Calculated properties

rev-vdW-DF2 on r2SCAN+rVV10 geometries gives a single H2 molecule on an intact free-standing monolayer of trigonal-prismatic (1H) MoS2 (remark: r2SCAN+rVV10 missed its lab check on the few such cases measured; one such state, which may not be the lowest) an energy relative to the free gas, dissociated and chemisorbed of 2.85 eV. HSE06-D3(BJ) on r2SCAN+rVV10 geometries gives one O2 molecule on free-standing graphene with a divacancy whose 4 rim atoms are replaced by N (remark: r2SCAN+rVV10 missed its lab check on the few such cases measured; one such state, which may not be the lowest) an energy relative to the free gas, dissociated and chemisorbed of 0.319 eV.